aqueous-phase hydrolysis by H2O of the Si–N bond of the SiO_xN_y model cluster Si(NHSiH3)(OSiH3)(OH)-NHSiH3 (associative route in pure H₂O, 3 explicit waters in addition to the reactants) was studied in r2SCAN-D4/SMD//B3LYP-D4 (remark: this method missed its lab check; the change with temperature is unreliable; ωB97M-V's Si-N barriers are far below those from measured etch rates), where its log10 of the per-bond transition state theory rate in s⁻¹ at 80 °C in pure H2O equals 0.5 and its log10 of the per-bond transition state theory rate in s⁻¹ at 160 °C in pure H2O equals 0.9.